Cs2K2SSe (R3m) by RPA@r2SCAN → energy relative to the composition-weighted average of Cs4SSe and K4SSe in their R-3m forms 43.83 meV per atom